Computed values

G0W0 from r2SCAN (with r2SCAN's spin-orbit coupling added) run on LiO2Sb (No. 15) finished: theoretical direct QP gap (G₀W₀+SOC) = 3.74 eV, theoretical offset of the smallest direct gap above the band gap in G0W0 with SOC = 0.17 eV
r2SCAN meta-GGA run on Ge2NV2 (No. 194) finished: largest local moment = 0.69 Bohr magnetons, magnetization = 0.00 T, absolute DOS spin polarization at EF = 0.00 %, FM stabilisation energy against the most favourable competing order = -5 meV per magnetic atom